Simulation summary

Formula, Space group, Case, Theory, net spin magnetic moment per cell [μ_B], Largest atomic spin magnetic moment [μ_B]
rhombohedral Ca3O6Ru, No. 148, "neutral Cu interstitial, calculated in a cell of 40 atoms", TM, 9.003, 1.713